With LDA on r2SCAN+rVV10 geometries, we obtain for Yb substituting for Al at the 180° domain wall on (21-30) in wurtzite AlN (IDB* inversion domain boundary, kinks every 2½ unit cells, wall step by motion of these kinks, defect charge 0, 1 defect per 82 Å² of wall) (remark: not checked against measurements) an E_b to the domain wall (positive if attractive) of 0.061 eV and an absolute energy difference between the two domains of 0.000 eV. Calculations on the reaction H2O(g) → OH* + H* (dissociative adsorption; OH goes to the Si adatom and H to the Si rest atom) at an adatom and the nearest rest atom (bare Si and bare Si) on clean Si(111)-2×2 with adatoms (computational cell spanning 1.54 nm^2) with transition-state theory on HSE06-D3(BJ)//r2SCAN+rVV10 (remark: r2SCAN+rVV10 missed its lab check on barriers) yield a log10(k/s⁻¹) from the adsorbed state at 800 °C of 11.0. With DFT-r2SCAN, we obtain for the recoil ejection of OH from the surface of hydroxylated α-Al2O3(0001), with 15.3 bridging OH per nm² (outward momentum normal to the surface imparted to the entire OH moiety, attached via 2 O–Al bonds with its O lying 0.86 Å beneath the topmost atom, 1.37 nm² simulation cell, 0 K) a mean length of its O-Al bonds to the surface (before the kick) of 1.86 Å, a O-H bond length within the group (before the kick) of 0.97 Å, a net charge of the group from Bader analysis before the impulse of -0.85 e, a net atomic charge from Bader analysis of the O atom about to be kicked of -1.52 e and a mean Bader charge on the bonded Al neighbors before the kick of 2.50 e. With DFT (LDA), we obtain for oxygen-deficient Sc-doped rutile TiO2 (2 Ti-site Sc and 1 O vacancy in 8 f.u.) (lowest-energy ordering sampled, (110) thin film, biaxial misfit strain of +2%, Imm2 structure) (remark: not checked against measurements; for one orientation of the dopants) a strain energy relative to the unstrained cell of 40.6 meV per formula unit and a mean in-plane stress (positive for tension) of 9.8 GPa. Calculations on η-MgZn2 (space group No. 194) (after r2SCAN structural relaxation) with DFT-PBEsol yield a v_F (Fermi-surface average) of 9.05 ×10⁵ m/s. With DD-RSH-CAM, we obtain for P(N) in α-Si3N4 (space group No. 159) (Wyckoff position 6c, coordinated by 3 Si at an average distance of 1.73 Å) (remark: a charge may not be stable; a further charge may be stable; the carriers may be the host's own) a highest stable charge state of 4 e and a lower end of the stable charge-state range of -4 e. Calculations on the band of the Ga-O stretch of OH bonded to Ga (mixed with the antisymmetric Ga-N stretch of NH bonded to three Ga; skeletal bend at NH bonded to three Ga; 6 modes per cell) on GaN(10-10), with one OH on each top Ga and one H on each top N (1.0 nm² cell) with DFT-PBEsol (remark: not checked against measurements) yield a per-cell infrared absorption intensity for light polarized normal to the surface of 110 km/mol. With RPBE on rescaled r2SCAN geometries, we obtain for an unsupported (001) film with a thickness of 1.7 nm, made of TiSi2 (space group No. 70) (short axis a, long axis c, 8 layers of atoms, ordered O adsorption on the top surface only, areal density 5.1 at./nm², temperature 300 K, transport direction [1-10]) (remark: not checked against measurements) a width-normalized ballistic conductance at ΔE_F = -0.2 eV of 11.1 G₀/nm, a width-normalized ballistic conductance at ΔE_F = -0.1 eV of 10.3 G₀/nm, a width-normalized ballistic conductance at ΔE_F = +0.1 eV of 9.51 G₀/nm and a width-normalized ballistic conductance at ΔE_F = +0.2 eV of 9.59 G₀/nm. Calculations on gaseous S2F2⁻ (doublet, anion of: disulfur difluoride) with ωB97X-D3(BJ) yield a lowest Hirshfeld spin population (N_α − N_β) on one S atom of 0.27 and a maximum Hirshfeld spin population ρ_s(S) of 0.55. Calculations on Ce-doped m-Hf0.5Zr0.5O2 (P21/c), 6.25 cat% Ce (coherent with the (111) plane of the polar phase at +1% biaxial strain, in its own most stable orientation, one SQS supercell (Hf15Zr15Ce2O64)) with HSE06 on r2SCAN+rVV10 geometries (remark: not checked against measurements) yield a calculated energy band gap (counting any defect levels) of 4.27 eV. With RPBE//r2SCAN+rVV10, we obtain for the etch step (*O)SiF3 + HBr(g) → *OH + SiBrF3(g) (HBr breaking the last Si-O back bond; once the site has reacted with 2 HF) on a-SiO2 (4.1 OH/nm²) (Si site with initial Si-F bond lengths of 1.56, 1.57 and 1.57 Å and Si-O of 1.60 Å, cleavage of the 1.60 Å bond, 1.45 nm² surface cell) (remark: not checked against measurements; one patch of a glass that a learned potential made; one site of one small amorphous model; the surface is metastable, as it has a lower form) an E_ads = E(surface + reactant) − E(surface) − E(reactant) of 0.01 eV, a reaction energy from separated reactants to separated products of 0.13 eV, a reaction energy from separated reactants to separated products at the most favorable site found of 0.04 eV and an adsorbed product complex energy with respect to the isolated reactants of 0.19 eV. With HSE06 on r2SCAN geometries, we obtain for heavily doped Ge (Fd-3m) with Sb substituting for 0.781% of the host atoms (3.4×10²⁰ cm⁻³) (periodically repeated neutral dopants, lattice constants fixed at the undoped r2SCAN values, no SOC, L-point conduction band edge) (remark: not checked against measurements) a height of the Fermi level above the conduction band bottom for rigid-band doping of the pure crystal to the same free-electron density of 0.293 eV and a DOS at the Fermi level in the rigid-band approximation (undoped host, same electron density) of 2e+21 per eV per cm³. Calculations on a Cl atom (bonded to 3 Ru of the surface) of the adsorbed product of the step HfCl4 → HfCl3* + Cl* on clean Ru(0001) surface (0.99 nm⁻² coverage) with PBEsol ΔSCF on r2SCAN+rVV10 geometries (remark: its lab check passed, but had no case like this; the product may have lower forms) yield a Cl 2p3/2 BE (vs. E_F, one-point calibration to experiment) of 198.98 eV. Calculations on O interstitial near the amorphous Al2O3/amorphous InGa3Zn2O8 interface (0.9 Å into the amorphous InGa3Zn2O8 from interface 2, bonded to 1 Al + 1 In + 1 O at charge +2, bonded to 1 Ga + 1 In + 1 Zn at charge -2) with DFT-HSE06 (remark: one site in one model; a metastable level; the glass itself may hold the carrier; not converged with the cell's size; this method missed its lab check) yield an E(+2/+1) − E_V, with E_V of amorphous InGa3Zn2O8 of 0.96 eV, a (+2/+1) charge transition level below the CBM of amorphous InGa3Zn2O8 of 1.90 eV, an E(+2/+1) − E_V, with E_V of amorphous Al2O3 of 0.58 eV and a (+2/+1) charge transition level below the CBM of amorphous Al2O3 of 4.86 eV. With PBEsol on r2SCAN geometries, we obtain for Hf_Ti in a-Ti42C17N41 (mean of the per-site values) (remark: not checked against measurements; a learned potential made the glass; some hops differ from the host atom's; sites were chosen for an easy hop of the host's atom) a vacancy binding energy, E_b, with a neighbouring Ti vacancy (positive if attractive) of 0.22 eV and a vacancy-assisted diffusion activation energy measured from the Ti self-diffusion value (difference of migration barriers, less the binding to the vacancy) of -0.12 eV. Calculations on ScIr3Si7 (space group No. 167) (after r2SCAN structural relaxation) with DFT-r2SCAN (remark: its Fermi surface is small, so slight doping could change this greatly) yield a product of bulk resistivity and electron mean free path for current along a, with constant mean free path of 259 ×10⁻¹⁶ Ω m², a ρλ along the c axis at constant λ of 372 ×10⁻¹⁶ Ω m² and a product of bulk resistivity and electron mean free path ρ_0λ (constant λ, conductivity averaged over directions) of 288 ×10⁻¹⁶ Ω m². Calculations on cyclo[CCCCHCHCH] adsorbed on Si-terminated tetragonal WSi2(112) with rev-vdW-DF2 yield a shortest C–Si bond length between adsorbate and surface of 1.88 Å, a longest C-C bond length in the adsorbate of 1.41 Å and a C–H bond length in the adsorbate of 1.09 Å. With ωB97M-V//ωB97X-D3(BJ), we obtain for the gas-phase dissociative ionization e⁻ + Ir(thd) → Ir⁺ + thd + 2 e⁻ (thd: 2,2,6,6-tetramethyl-3,5-heptanedionato) (remark: not checked against measurements; includes a large, rough spin-orbit shift; a ground state's spin is unsure) a thermodynamic threshold energy at 0 K of 12.06 eV. Calculations on polar orthorhombic (Pca21) Hf0.5Zr0.5O2 with Gd on 12.5% of the cation sites, Ce on 6.25% of the cation sites and compensating vacancies on 3.12% of the O sites (stress-free, one quasi-random Hf13Zr13Gd4Ce2O62 cell, single domain, axis 1 the long one and 3 along the polarization as counted from fluorite) with DFT-HSE06 (remark: not checked against measurements; the polar phase is strongly distorted; a more distorted form of the stress-free polar phase is lower; functionals disagree widely) yield a d33 of -1.9 pm/V and a d33,f of a substrate-clamped film along the c axis of -0.78 pm/V. With LAK on r2SCAN geometries, we obtain for an H atom (neighbours Zn at 1.69 Å (which has 3 O), In at 2.00 Å (4 O); nearest O at 2.72 and 2.73 Å) at an O vacancy holding one H (charge +1; as H on metal; the missing O was bonded to 1 In, 1 Ga and 1 Zn; nearest metals In at 1.7 Å, Ga at 2.1 Å, Zn at 2.2 Å, Zn at 2.8 Å and Ga at 3.0 Å) in amorphous phase of InGaZnO4 (3 K/ps quench) (remark: such values missed their lab check, which had only other elements; a learned potential made the glass; the sign means little, as η is near 1) a ²H quadrupole coupling C_Q (eQV_zz/h) of -0.037 MHz and an EFG tensor asymmetry of 0.93. Calculations on the gas-phase dissociative electron attachment e⁻ + SiCl3(NH3) → SiCl2(NH3) + Cl⁻ with B2GP-PLYP-D3(BJ)//ωB97X-D3(BJ) (remark: not checked against measurements) yield a thermodynamic threshold energy at 0 K of -1.25 eV. With B2GP-PLYP-D3(BJ)//ωB97X-D3(BJ), we obtain for gaseous FeCpCl(CO) (name: carbonylchloro(cyclopentadienyl)iron) (remark: not checked against measurements; a ground state's spin is unsure; spin-contaminated) a vertical ionisation energy (VIE) of 8.09 eV, an adiabatic ionization potential of 7.85 eV, an electron affinity at the fixed neutral geometry of 0.87 eV, an EA_adiab of 1.29 eV and an anion vertical electron detachment energy (VEDE) of 1.99 eV. With rev-vdW-DF2 on r2SCAN+rVV10 geometries, we obtain for one CO2 molecule in H-containing amorphous SiOCN (11 at.% H, simulated as Si40O40N18C10H14) (at one cell's bottleneck, in a ring of 8 Si, 1 C, 1 N and 6 O atoms, centred 1.93 Å from the nearest atom of the undisturbed glass, closest contact O to O 2.40 Å) (remark: not checked against measurements; the glass is a bond-switching model; for the intact gas, which may also react with the glass) an E_a for permeation (highest transition state on the easiest route through the glass vs. the free gas) of 1.90 eV and a percolation barrier for diffusion through the glass, measured from the deepest site of 2.36 eV. With rev-vdW-DF2, we obtain for O2 adsorbed on the W(110) surface (remark: this method missed its lab check; some starts fell apart, so it may be short-lived) a chemisorption or physisorption energy (negative if bound) of -1.62 eV and a reaction energy of formation from gaseous H2O and gaseous H2 of 3.23 eV.